crystal	case	method	niobium–iodine distance for the bond that the reaction cleaves [Å]	MBO of the Nb–I bond that breaks in the reaction	hydrogen–oxygen distance for the bond that the reaction cleaves [Å]	MBO of the H–O bond that breaks in the reaction	r(Nb–O) for the bond made in the reaction [Å]	Mayer bond order of the Nb–O bond formed in the reaction
initial complex formed between NbI5 and H2O2 in the gas phase before protolytic cleavage to Nb(OOH)I4 and HI	singlet	ωB97X-D3(BJ)	2.71	1.12	0.98	0.92	2.42	0.33